{"compound": "In4Se3S", "space_group": "P2/m", "method": "rVV10", "remark": "without LO-TO splitting", "maximum zone-center phonon frequency (no LO-TO splitting) [1/cm]": 258}
{"compound": "r-TiAl2", "method": "DFT (LDA)", "DOS within ~0.4 eV of EF [states/eV per atom]": 0.468}
{"compound": "Sr2Ag", "system": "(101) film, about 10 Å thick", "method": "optB88-vdW", "work function φ [eV]": 2.7}
{"compound": "Ta-Mo compound TaMo6", "space_group": "No. 148", "method": "DFT-r2SCAN", "DOS within ~0.2 eV of EF [states/eV per atom]": 0.483}
{"compound": "Sr-Rh-Zn-In compound SrRhZnIn", "space_group": "No. 160", "system": "neutral indium antisite on the zinc site (In_Zn), supercell size: 32 atoms", "method": "SOGGA11", "remark": "doubtful: the average over energy may be far from the value at the Fermi level itself, and can even change the other way", "DOS within ~0.4 eV of EF [states/eV per atom]": 0.561}
{"compound": "LaRuIrAsP", "space_group": "C2221", "method": "OFR2", "remark": "doubtful: it includes the strain energy of another functional's geometry", "ΔE_mix vs. I-4m2 LaRuIrAs2 and I-4m2 LaRuIrP2 [meV per atom]": -3.221}
{"compound": "K2CdSiTe4", "system": "(100) film, thickness ≈ 13 Å, indices referred to the ordered cell, S substituted for the outermost Te", "method": "DFT-PBEsol", "electron affinity (EA) [eV]": 3.5}
{"compound": "Pb3SnSSe3", "space_group": "Cm", "system": "(010) surface, 8.5 Å film", "method": "DFT-HSE06", "calculated direct gap Eg,dir [eV]": 1.766}
{"compound": "LaCu2Sb2S2O4", "space_group": "No. 69", "method": "r²SCAN+rVV10", "DOS within ~0.4 eV of EF [states/eV per atom]": 0.352}
{"compound": "MoMnF5", "space_group": "C2/c", "system": "neutral F vacancy (site 2 of 3), 28-atom cell, from the pure elements", "method": "vdW-DF-C09", "remark": "doubtful: it includes the strain energy of another functional's geometry", "energy of formation [eV]": 5.1}
{"compound": "Co-Pd compound Co6Pd", "space_group": "No. 139", "method": "MEAM (force field)", "remark": "without LO-TO splitting", "maximum zone-center phonon frequency (no LO-TO splitting) [1/cm]": 297}
{"compound": "MgAu6Zn5", "space_group": "Immm", "method": "DFT-r2SCAN", "mean atomic volume [Å^3/atom]": 16}
{"compound": "MgTl2SnS4 (magnesium thallium tin sulfide)", "space_group": "No. 121", "method": "DD-r²SCANH", "calculated widest DOS gap near the Fermi level EF [eV]": 1.946, "calculated electronic gap between occupied and empty levels [eV]": 1.946}
{"compound": "MgZn5GeO8", "space_group": "No. 71", "method": "DFT-PBEsol", "bulk modulus [GPa]": 162}
{"compound": "BeHg2Te3 (beryllium mercury telluride)", "space_group": "No. 36", "system": "(100) slab, 19.6 Å slab", "method": "MACE-MPA-0 (machine-learned potential)", "surface energy σ [J/m²]": 0.1}
{"compound": "Pt-Pd-Au compound PtPd2Au", "space_group": "No. 12", "system": "substitutional indium impurity at the gold site (In_Au), site fraction 1/9", "method": "DFT-r2SCAN", "lattice parameter a [Å]": 4.857, "lattice parameter b [Å]": 2.803, "cell length c [Å]": 9.332, "mean dopant–neighbour distance over the 12 closest atoms [Å]": 2.815, "relative change in volume per atom [%]": 0.250}